Simulation summary

Task: estimate the HSE06 hybrid DFT result for Ta2SbAsO10 (P-4) (remark: doubtful: it includes the strain energy of another functional's geometry).
Answer: excess enthalpy over a mechanical mixture of P4/n TaAsO5 and P4/n TaSbO5 20.56 meV atom⁻¹